With DLPNO-CCSD(T)/CBS//B3LYP-D4 plus ωB97M-V/SMD solvation, we obtain for the aqueous reaction Si(OH)(CH3)2(OSi(OH)3) + H3PO4 → Si(OH)(CH3)2(OP(O)(OH)2) + Si(OH)4 (undissociated molecules at 1 mol/L in pure water, no explicit solvent) (remark: checked against only a few measurements) a Gibbs energy of reaction at 25 °C of 1.8 kJ/mol.
With LC-ωPBE-D3(BJ)/SMD//B3LYP-D4, we obtain for the aqueous reaction H2O2 + H14Si9 (SMILES [SiH2]1[SiH]2[SiH2][SiH]3[SiH2][SiH]1[SiH2][SiH]3[SiH2]2) → H2O + H14OSi9 (SMILES O1[SiH2][SiH]2[SiH2][SiH]3[SiH2][SiH]1[SiH]([SiH2]2)[SiH2]3) (non-ionized species at 1 mol·L⁻¹ in pure water, solvent not modeled explicitly) (remark: checked against only a few measurements) a Gibbs energy of reaction at 25 °C of -462.8 kJ/mol.